Calculated properties

[HSE] diamond cubic silicon, H substitutional (remark: unreliable, as a larger cell changes the relaxation energy greatly; this method missed its lab check on levels): relaxation energy (hole capture at charge -1) = 0.33 eV, mean phonon energy (hole capture at charge -1) = 41 meV
[r²SCAN] baddeleyite-type hafnia, vacant O site neighboring Hf-site La, O site with 3 Hf ligands, mean bond length 2.08 Å, net spin moment 0 μB when the charge is +1 and 1 μB when it is 0 (remark: such values missed their lab check): relaxation energy (charge +1, from the geometry of charge 0) = 1.15 eV, Huang Rhys factor (charge +1, from the geometry of charge 0) = 38, effective phonon energy (charge +1, along the +1/0 configuration coordinate) = 25 meV, relaxation energy (charge 0, from the geometry of charge +1) = 1.18 eV, Huang Rhys factor (charge 0, from the geometry of charge +1) = 36, effective phonon energy (charge 0, along the +1/0 configuration coordinate) = 28 meV
[DD-r²SCAN] InGaZnO4 (IGZO) (P2/m), O-site N, cation-ordered model, O sublattice site surrounded by 2 Ga + 2 Zn at 1.99 Å on average, spin moment 2 μB at charge +1 and 1 μB at charge 0, higher-energy local minimum at charge 0 (remark: one charge is never the lowest (negative U); such values missed their lab check): relaxation energy (charge +1, from the geometry of charge 0) = 0.83 eV, Huang Rhys factor (charge +1, from the geometry of charge 0) = 23, effective phonon energy (charge +1, along the +1/0 configuration coordinate) = 30 meV, relaxation energy (charge 0, from the geometry of charge +1) = 0.98 eV, Huang Rhys factor (charge 0, from the geometry of charge +1) = 24, effective phonon energy (charge 0, along the +1/0 configuration coordinate) = 35 meV
[HISS] α-quartz silicon dioxide, vacant O site neighboring Si-site B, total spin moment of 1 μB in the 0 charge state and 0 μB in the -1 charge state (remark: the pair isn't bound at some charges; such values missed their lab check): relaxation energy (charge 0, from the geometry of charge -1) = 3.24 eV, relaxation energy (charge -1, from the geometry of charge 0) = 1.94 eV
[HSE] wurtzite gallium(III) nitride, W in an interstitial position, net magnetization 0 μB (q = +4), 1 μB (q = +3), metastable geometry for q = +3 (remark: such values missed their lab check): relaxation energy (charge +4, from the geometry of charge +3) = 0.90 eV, Huang Rhys factor (charge +4, from the geometry of charge +3) = 32, effective phonon energy (charge +4, along the +4/+3 configuration coordinate) = 25 meV, relaxation energy (charge +3, from the geometry of charge +4) = 0.93 eV, Huang Rhys factor (charge +3, from the geometry of charge +4) = 33, effective phonon energy (charge +3, along the +4/+3 configuration coordinate) = 25 meV
[HSE] β-silicon nitride, Si-site Re, total spin moment of 1 μB in the +2 charge state and 2 μB in the +1 charge state (remark: such values missed their lab check): relaxation energy (charge +2, from the geometry of charge +1) = 0.78 eV, Huang Rhys factor (charge +2, from the geometry of charge +1) = 19, effective phonon energy (charge +2, along the +2/+1 configuration coordinate) = 33 meV, relaxation energy (charge +1, from the geometry of charge +2) = 0.80 eV, Huang Rhys factor (charge +1, from the geometry of charge +2) = 19, effective phonon energy (charge +1, along the +2/+1 configuration coordinate) = 34 meV
[DD-r²SCAN] 4H-silicon carbide, Si-site S, Si site with quasi-cubic stacking, spin magnetic moments of 0 μB in the 0 charge state and 1 μB in the -1 charge state, with the 0 state in a metastable atomic configuration (remark: such values missed their lab check): relaxation energy (charge 0, from the geometry of charge -1) = 0.54 eV, Huang Rhys factor (charge 0, from the geometry of charge -1) = 6.8, effective phonon energy (charge 0, along the 0/-1 configuration coordinate) = 76 meV, relaxation energy (charge -1, from the geometry of charge 0) = 0.50 eV, Huang Rhys factor (charge -1, from the geometry of charge 0) = 6.8, effective phonon energy (charge -1, along the 0/-1 configuration coordinate) = 68 meV